1. InCl (Pnma): r²SCAN r2SCAN high-frequency relative permittivity 6.38
2. KAlSiO4 (P63): r²SCAN r2SCAN high-frequency relative permittivity 2.36
3. rhombohedral AlF3: r²SCAN r2SCAN high-frequency relative permittivity 1.93
4. SrTaO2N (P4/mbm): r²SCAN r2SCAN high-frequency relative permittivity 7.52
5. Li2MgSiO4 (Pmn2_1): r²SCAN r2SCAN high-frequency relative permittivity 2.60
6. Ba2AuO2Br (R-3m): r²SCAN r2SCAN high-frequency relative permittivity 3.64
7. RbAuF4 (P4/mbm): r²SCAN r2SCAN high-frequency relative permittivity 2.24
8. NbFeSb (F-43m): r²SCAN r2SCAN high-frequency relative permittivity 22.04
9. NaAl(CO3)(OH)2 (Imma): r²SCAN r2SCAN high-frequency relative permittivity 2.37
10. La2BrCl2 (C2/m): r²SCAN r2SCAN high-frequency relative permittivity 8.37
11. Ba2LuF7 (P-1): r²SCAN r2SCAN high-frequency relative permittivity 2.36
12. AgPaF6 (R-3m): r²SCAN r2SCAN high-frequency relative permittivity 2.55